Computed values

Tl₂O, sheet by optB88-vdW -> CBM depth below vacuum 3.7 eV
AlSe, sheet by DFT (PBEsol) -> CBM depth below vacuum 3.9 eV